fluorite-type magnesium difluoride / DFT (PBEsol) / mean electron effective mass 0.49 electron masses